DFT results

r²SCAN+rVV10 gives InAlTe3 (Cc) a K/μ of 1.68, a speed of sound (longitudinal) of 3.03 km/s, a transverse sound velocity of 1.75 km/s, an average sound velocity of 1.94 km/s, a TD of 178 K and an amorphous limit of the lattice thermal conductivity of 0.35 W/m-K.
DFT (r2SCAN) gives HfTi2As (Cmcm) (remark: metallic, and in good metals electrons carry most of the heat) a K/μ of 1.77, a speed of sound (longitudinal) of 5.43 km/s, a transverse sound velocity of 3.08 km/s, an average sound velocity of 3.43 km/s, a TD of 393 K and an amorphous limit of the lattice thermal conductivity of 0.96 W/m-K.
r²SCAN+rVV10 predicts that C₁₈H₂₁O₆P (P1) has a K/μ of 2.15, a speed of sound (longitudinal) of 3.68 km/s, a transverse sound velocity of 1.97 km/s, an average sound velocity of 2.20 km/s, a TD of 312 K and an amorphous limit of the lattice thermal conductivity of 0.96 W/m-K.
r²SCAN+rVV10 gives Ba₃Pt₂Sr (C2/m) (remark: metallic, and in good metals electrons carry most of the heat) a K/μ of 2.35, a speed of sound (longitudinal) of 2.13 km/s, a transverse sound velocity of 1.11 km/s, an average sound velocity of 1.24 km/s, a TD of 106 K and an amorphous limit of the lattice thermal conductivity of 0.20 W/m-K.
DFT (r2SCAN) predicts that Sc3RhGaAl2Si2 (Amm2) (remark: metallic, and in good metals electrons carry most of the heat) has a K/μ of 1.40, a speed of sound (longitudinal) of 7.10 km/s, a transverse sound velocity of 4.29 km/s, an average sound velocity of 4.75 km/s, a TD of 551 K and an amorphous limit of the lattice thermal conductivity of 1.3 W/m-K.
DFT (r2SCAN) gives CuRbS₃Zr (Cmcm) a K/μ of 1.51, a speed of sound (longitudinal) of 4.47 km/s, a transverse sound velocity of 2.65 km/s, an average sound velocity of 2.94 km/s, a TD of 309 K and an amorphous limit of the lattice thermal conductivity of 0.68 W/m-K.
DFT (r2SCAN) gives In₂ScY₂ (P4/mbm) (remark: metallic, and in good metals electrons carry most of the heat) a K/μ of 1.41, a speed of sound (longitudinal) of 4.75 km/s, a transverse sound velocity of 2.87 km/s, an average sound velocity of 3.17 km/s, a TD of 313 K and an amorphous limit of the lattice thermal conductivity of 0.64 W/m-K.
DFT (r2SCAN) gives Ba₅Rh₂Zn₅ (C2/m) (remark: metallic, and in good metals electrons carry most of the heat) a K/μ of 2.08, a speed of sound (longitudinal) of 2.73 km/s, a transverse sound velocity of 1.48 km/s, an average sound velocity of 1.65 km/s, a TD of 156 K and an amorphous limit of the lattice thermal conductivity of 0.32 W/m-K.
r²SCAN+rVV10 gives C12H20N2O2 (C2/c) a K/μ of 1.93, a speed of sound (longitudinal) of 3.76 km/s, a transverse sound velocity of 2.08 km/s, an average sound velocity of 2.32 km/s, a TD of 348 K and an amorphous limit of the lattice thermal conductivity of 1.1 W/m-K.
DFT (r2SCAN) predicts that Sc3Hf2N4 (C2/m) (remark: metallic, and in good metals electrons carry most of the heat) has a K/μ of 1.48, a speed of sound (longitudinal) of 6.77 km/s, a transverse sound velocity of 4.03 km/s, an average sound velocity of 4.47 km/s, a TD of 568 K and an amorphous limit of the lattice thermal conductivity of 1.5 W/m-K.
DFT (r2SCAN) predicts that B₄Ir₃La₂Rh₂ (Fmmm) (remark: metallic, and in good metals electrons carry most of the heat) has a K/μ of 1.96, a speed of sound (longitudinal) of 5.49 km/s, a transverse sound velocity of 3.03 km/s, an average sound velocity of 3.37 km/s, a TD of 413 K and an amorphous limit of the lattice thermal conductivity of 1.1 W/m-K.
DFT (r2SCAN) gives Ir₈Ti (I4/mmm) (remark: metallic, and in good metals electrons carry most of the heat) a K/μ of 1.73, a speed of sound (longitudinal) of 5.49 km/s, a transverse sound velocity of 3.14 km/s, an average sound velocity of 3.48 km/s, a TD of 428 K and an amorphous limit of the lattice thermal conductivity of 1.1 W/m-K.